Computed values

| Compound | Space group | Case | Functional | Remark | Result |
|---|---|---|---|---|---|
| Y2Si2O7 in non-crystalline form | - | reaction Si-O + HF → Si-F + H-O of one molecule with one Si-O bond, one site chosen for a low-lying TS, bond length 1.61 Å, attacked Si neighbors: 4 O, leaving O neighbors: 1 Si + 2 Y, angles to the bond: 88°, 141° | PBE0-D3(BJ) on r²SCAN+rVV10 geometries | a learned potential made the glass; the molecule splits at another bond first; the attacked bond doesn't fully break | calculated supercell band gap at Γ in the product state 6.50 eV |
| alpha-Ga2O3 | #167 | Sb-on-Ga substitution (Sb_Ga), charge state q = 0 | r²SCAN + T-matrix | not checked against measurements | lowest phonon scattering resonance frequency (sharp or broad) from phase-shift analysis 3.2 THz |